[r2SCAN] Dy3MgBi4 (R3m, #160) (remark: 4f moments left out): total magnetic moment per atom = 0.00 Bohr magnetons per atom
[r²SCAN+rVV10] TlAl2PS6 (I4/mcm): total magnetic moment per atom = 0.00 Bohr magnetons per atom
[PBE] LiAlSe2 (Pna21, #33): total magnetic moment per atom = 0.00 Bohr magnetons per atom
[r2SCAN] CeB2C (Pmma, #51): total magnetic moment per atom = 0.00 Bohr magnetons per atom
[r2SCAN] Tl2CdBr4 (P42/mcm, #132): total magnetic moment per atom = 0.00 Bohr magnetons per atom
[PBE] PbCl4 (P21/m, #11): total magnetic moment per atom = 0.00 Bohr magnetons per atom
[r2SCAN] Hf3PtC (P4/mmm, #123): total magnetic moment per atom = 0.00 Bohr magnetons per atom
[r²SCAN+rVV10] InSb-IV (Cmcm, #63): total magnetic moment per atom = 0.00 Bohr magnetons per atom
[r2SCAN] Ta5OsSi3 (P63/mcm, #193): total magnetic moment per atom = 0.00 Bohr magnetons per atom
[r2SCAN] V3CAs (Cmcm): total magnetic moment per atom = 0.00 Bohr magnetons per atom
[r2SCAN] Cs3Cd2Tl10 (I4mm): total magnetic moment per atom = 0.00 Bohr magnetons per atom
[r²SCAN+rVV10] RbCdBr3 (P63/mmc): total magnetic moment per atom = 0.00 Bohr magnetons per atom
[r2SCAN] Heusler LiIrGa2: total magnetic moment per atom = 0.00 Bohr magnetons per atom
[r2SCAN] Fe4AlGe3 (R3, #146): total magnetic moment per atom = 0.93 Bohr magnetons per atom
[r2SCAN] Mo2NiRuP2 (P-62m, #189): total magnetic moment per atom = 0.00 Bohr magnetons per atom
[r2SCAN] Sr2Pt3O8 (R-3m): total magnetic moment per atom = 0.00 Bohr magnetons per atom
[HSE06] ZnWO4 (Fd-3m, #227): total magnetic moment per atom = 0.00 Bohr magnetons per atom
[r²SCAN+U] MnScO3 (P63/mmc) (remark: the magnetic order is undecided): total magnetic moment per atom = 0.00 Bohr magnetons per atom
[r2SCAN] RbCuF3 (I4/mcm, #140): total magnetic moment per atom = 0.00 Bohr magnetons per atom
[PBE] Cs2NaGaSb2 (Ibam): total magnetic moment per atom = 0.00 Bohr magnetons per atom
[r2SCAN] half-Heusler TiNiPb (F-43m): total magnetic moment per atom = 0.00 Bohr magnetons per atom
[r²SCANh] Li8Be3Ge4O15 (Cmc21): total magnetic moment per atom = 0.00 Bohr magnetons per atom
[r2SCAN] Be18Al2SiC11 (P3m1, #156): total magnetic moment per atom = 0.00 Bohr magnetons per atom
[r²SCAN+D4] BiSb3S6 (Pmc21, #26): total magnetic moment per atom = 0.00 Bohr magnetons per atom